a-SiO2 with a surface OH coverage of 4.1 per nm², tetraisopropoxohafnium adsorbed on a full inhibitor layer of (dimethylamino)trimethylsilane (bound by SiMe3(NMe2) + H* → SiC3H9* + C2H7N; 2.8 per nm²), less one molecule per cell,, 1.45 nm² cell, gas at 10 Pa / transition-state theory on HSE06-D3(BJ)//r²SCAN+rVV10 (remark: not checked against measurements; crowded by its periodic images; one patch of a glass that a learned potential made; the slab has a lower form; with estimated vibrations) / base-10 logarithm of the equilibrium fractional coverage of the intact adsorbate at 250 °C, without reactions -7.7
non-crystalline Si3N4 with 4.3 surface NH2 and 4.3 surface NH per square nanometer, MoO2Cl2 adsorbed on a full inhibitor layer of benzotriazole (bound by benzotriazole + NH2* → C6H4N3* + NH3; 3.4 per nm²), less one molecule per cell,, 1.16 nm² cell, gas at 10 Pa / transition-state theory on HSE06-D3(BJ)//r²SCAN+rVV10 (remark: not checked against measurements; one patch of a glass that a learned potential made; the slab has a lower form; with estimated vibrations) / base-10 logarithm of the equilibrium fractional coverage of the intact adsorbate at 400 °C, without reactions -3.7